When Rb₂ScInO₄ (rubidium scandium indium oxide) (space group P2/m) (temperature: 300, carriers: electrons, doping: 19) is calculated with r²SCAN, the polar phonon's effective energy is 58 meV and the longitudinal modulus, as AMSET was given it is 176 GPa.